Mo(cyclo-C(CH2)CHCHCHCHCH)* → Mo* + cyclo-C(CH2)CHCHCHCHCH* on Mo(110) by rev-vdW-DF2 (remark: this method puts whole depositions too far uphill) => surface reaction energy ΔE, each adsorbate in its own cell -0.05 eV